Simulation summary

compound, space group, case, theory, result
Y2IrSi, #38, "(0 1 0) facet, 10.3 Å thick film", HSE12, calculated band gap 0.00 eV
Sr2Pt4Zn3Al, #115, -, revTPSS, "near-Fermi-level density of states (DOS, window half-width ≈ 0.4 eV) 0.332 states/eV per atom"